r²SCAN run on Al1 Ca2 Nb1 O6 in R3, (2-1-13) surface plane finished: surface energy per unit area = 1.07 J/m²
r2SCAN+rVV10 run on B6 Mo1 O12 in R-3, (12-32) surface plane, atoms: as cut finished: ionisation potential from a semi-local functional = 8.12 eV, electron affinity χ from a semilocal functional = 5.24 eV
r²SCAN run on Na2HfO3 in C2/m finished: calculated lowest direct bandgap = 5.45 eV
r²SCAN run on Ga3 Ir2 La1 in P6/mmm finished: mass per unit volume = 11.21 g/cm^3, energy above the convex hull of competing phases = 149 meV atom⁻¹, cohesion energy = 5.07 eV atom⁻¹, N(E_F) = 0.62 per eV per atom
HSE run on Bi1 Ga1 O8 Sn2 in Immm finished: calculated bandgap = 1.50 eV
HSE run on Hf1 Mg1 O3 in R-3 finished: calculated bandgap = 6.77 eV
rev-vdW-DF2 run on Se3 Sn1 Zr1 in R-3 finished: enthalpy of formation = -0.92 eV atom⁻¹
r²SCAN run on Co2 Si1 Zn1 in P4/mmm finished: particle elongation (Gibbs–Wulff construction) = 1, equilibrium morphology flatness = 1.09, weighted surface energy of the Wulff shape = 1.91 J/m², nanoparticle formation energy (size 5 nm) = -0.100 eV atom⁻¹, equilibrium morphology sphericity = 0.93